Calculated properties

amorphous indium-zinc oxide (5:1 In:Zn), O atom (bonded to 4 In at 2.08 to 2.33 Å), pristine structure from quench run 4 by HSE06 on r2SCAN geometries (remark: such values missed their lab check; a learned potential made the glass) → quadrupole coupling C_Q of ¹⁷O 2.00 MHz
In-Ga-Zn oxide (amorphous, 2:1:1 metal atomic ratio), O atom (bonded to 3 In; 3.56 Å from the defect) at an O vacancy with one H 2.1 Å away (charge -1; as H on metal; the missing O was bonded to 2 Ga and 1 Zn; the metals nearest to the vacant site are Ga at 1.6 Å, Zn at 1.9 Å, Ga at 1.9 Å, Ga at 2.7 Å and Zn at 3.4 Å) by HSE06 on r2SCAN geometries (remark: such values missed their lab check; a learned potential made the glass; it may ionize in a larger cell; metals trap two of the electrons, and in HSE06 such forms are almost never as stable as charge +1) → quadrupole coupling C_Q of ¹⁷O 4.12 MHz
amorphous indium-gallium oxide (1:1 In:Ga), O atom (bonded to 2 In and 1 Ga; 3.01 Å from the defect) at interstitial H (charge -1; as H on metal; nearest metals Ga at 1.5 Å, In at 2.0 Å, In at 2.8 Å, Ga at 3.1 Å and In at 3.5 Å) by LAK on r2SCAN geometries (remark: such values missed their lab check; a learned potential made the glass; usually not the lowest form at this charge) → quadrupole coupling C_Q of ¹⁷O 5.07 MHz
amorphous In-Ga oxide (In:Ga = 2:1), O atom (bonded to 2 In and 1 Ga at 1.85 to 2.11 Å), defect-free, quenched sample 6 by DFT-r2SCAN (remark: such values missed their lab check; a learned potential made the glass) → quadrupole coupling C_Q of ¹⁷O 5.33 MHz, field-gradient asymmetry η 0.32
amorphous indium-zinc oxide (1:2 In:Zn), O atom (bonded to 1 In and 3 Zn; 3.38 Å from the defect) at interstitial H (charge -1; as a hydroxyl; nearest metals Zn at 2.2 Å, Zn at 2.4 Å, Zn at 2.5 Å, Zn at 2.5 Å and Zn at 2.6 Å) by LAK on r2SCAN geometries (remark: such values missed their lab check; a learned potential made the glass; it may ionize in a larger cell; metals trap two of the electrons, and in HSE06 such forms are almost never as stable as charge +1; includes a lasting rearrangement of the glass) → quadrupole coupling C_Q of ¹⁷O -2.56 MHz
amorphous In-Zn oxide (In:Zn = 2:1), O atom (bonded to 3 In and 1 Zn at 1.93 to 2.27 Å), defect-free, quenched sample 4 by DFT-r2SCAN (remark: such values missed their lab check; a learned potential made the glass) → quadrupole coupling C_Q of ¹⁷O -2.66 MHz, field-gradient asymmetry η 0.84
In-Ga-Zn oxide (amorphous, 1:2:1 metal atomic ratio), O atom (bonded to 2 In and 1 Ga at 1.84 to 2.18 Å), pristine structure from quench run 8 by DFT-r2SCAN (remark: such values missed their lab check; a learned potential made the glass) → quadrupole coupling C_Q of ¹⁷O 5.16 MHz, field-gradient asymmetry η 0.28
In-Ga-Zn oxide (amorphous, 2:1:3 metal atomic ratio), O atom (bonded to 1 In and 2 Ga at 1.83 to 2.20 Å), pristine structure from quench run 3 by DFT-r2SCAN (remark: such values missed their lab check; a learned potential made the glass) → quadrupole coupling C_Q of ¹⁷O 3.68 MHz, field-gradient asymmetry η 0.39